Calculated properties

Calculations on a SH-treated Ga dangling bond (N3 back-bonded) near the Si₃N₄/GaN interface on the polar faces (0.6 Å deep in GaN, interface 1, Ga-face (0001) GaN/Si₃N₄) with hybrid DFT (HSE06) (remark: one site in one model; the defect moves or rebonds away from this site; the site was built around H, so may be tight; a lower structure may be missing; the passivant also bonds to other atoms; a nearby site is lower; a lower state of another sort isn't counted; its depth differs with its charge; not checked against measurements) yield a SH removal energy to a free SH radical with E_F at the GaN conduction-band minimum of 1.46 eV.
With HISS, we obtain for a Si dangling bond (backed by two Si and one Ge) with added SH near the interface of HfO2/SiO2 on Si0.75Ge0.25(001) strained to Si (interface 1 (upper (001) face of Si₀.₇₅Ge₀.₂₅ under SiO₂), 0.5 Å into Si₀.₇₅Ge₀.₂₅) (remark: one site in one model; the site was built around H, so may be tight; a lower structure may be missing; its depth differs with its charge; not checked against measurements) an E_b (positive if bound) relative to an isolated SH radical at fixed charge 0 of 3.24 eV, a binding energy relative to the gas-phase SH radical (positive when bound), Fermi energy at the VBM of Si₀.₇₅Ge₀.₂₅ of 3.24 eV, a binding energy (positive if bound) relative to a free SH radical, Fermi level at mid-gap of Si₀.₇₅Ge₀.₂₅ of 3.24 eV and a SH removal energy to a free SH radical with E_F at the Si₀.₇₅Ge₀.₂₅ conduction-band minimum of 2.96 eV.